First-principles data

1. In₆GaP₇ [R3m, #160]: DFT (PBE) me* 0.07 m0
2. Janus SnSSe: DFT (LDA) me* 0.29 m0
3. ordered Sn₀.₂Si₀.₈ [Cm, #8], +0.5% biaxial strain in the (010) plane: DFT (PBE) (remark: doubtful: the gap is so narrow that the bands may be inverted) me* 0.25 m0
4. Si₂CN₄ [Aea2, #41], +2.4% biaxial strain in the (001) plane: DFT (PBE) (remark: doubtful) me* 1.12 m0
5. ordered W₀.₅Mo₀.₅O₃ [Amm2, #38], at 6 GPa: DFT (PBE) (remark: doubtful) me* 0.43 m0
6. Bi₅Sb₃Se₁₂ [Pm, #6], +1.8% shear strain between [100] and [010]: r2SCAN+rVV10 me* 0.36 m0
7. AuAlSe₂ [Pmn2₁, #31], +2.4% uniaxial strain along [100], other dimensions held: PBE+D3(BJ) me* 0.34 m0
8. SnSi2O6 [C222], at 7.5 GPa: DFT (PBE) me* 0.65 m0
9. Pb₂TiSnO₆ [P4/mmm, #123], on the lattice of Ca2TiSnO6: DFT (PBEsol) (remark: doubtful) me* 0.68 m0
10. GeSi₂O₆ [C222, #21], -0.5% biaxial strain in the (001) plane: DFT (PBE) me* 0.54 m0
11. Ti₃SiO₈ [C2/m, #12], on the lattice of Sn3SiO8: DFT (PBE) (remark: doubtful) me* 1.08 m0
12. YBO₃ [Pm3̄m, #221]: LDA (VWN) me* 0.54 m0
13. Nb₂Mo₂O₁₁ [R3̄m, #166]: DFT (LDA) me* 0.65 m0
14. InAlN2 [P3m1], +1.2% shear strain between [1-100] and [0001]: DFT (PBE) me* 0.12 m0
15. Ta₂O₅ [Cmmm, #65]: DFT (PBEsol) (remark: doubtful) me* 0.39 m0
16. Ba₃ZrTi₂O₉ [P4mm, #99], at 15 GPa: DFT (r2SCAN) me* 0.66 m0